Computed values

crystal & system & functional & remark & result \\
\hline
free-standing HfO2 slab (parent phase: tetragonal P42/nmc, orientation: (101), cation layers: 6) & indexed on a 3.6 × 3.6 × 5.2 Å cell, 1×2 cell, bare, doped with 2 La for Hf and 1 O vacancy per 89 Å² cell, dopants in the middle layers & LDA on r2SCAN+rVV10 geometries & not checked against measurements; the doped film is only metastable & La solution energy with hexagonal La2O3 as reactant and monoclinic HfO2 as product 0.099 eV per La; vacuum-level step change abs(ΔE_vac(doped) − ΔE_vac(undoped)) 0.10 eV \\
substrate-free Hf0.5Zr0.5O2 film 6 cation layers thick, cut parallel to the (-111) plane of the monoclinic P21/c crystal & Hf and Zr in alternate planes, bare, doped with 1 La for Hf and 1 interstitial H per 44 Å² cell, dopants in the second cation layer & LDA on r2SCAN+rVV10 geometries & not checked against measurements & solution energy relative to hexagonal La2O3, H2O and monoclinic HfO2 0.471 eV per La; change in the vacuum level difference across the slab relative to the undoped slab (surface closer to the dopants minus surface farther away) 0.54 eV \\
substrate-free ZrO2 film 6 cation layers thick, cut parallel to the (-111) plane of the monoclinic P21/c crystal & unpassivated, 44 Å² cell containing 2 La_Zr and 1 oxygen vacancy, dopants in the first cation layer at the surface & one-shot HSE06 on r2SCAN+rVV10 orbitals and geometries & not checked against measurements & La solution energy with hexagonal La2O3 as reactant and monoclinic ZrO2 as product -0.559 eV per La \\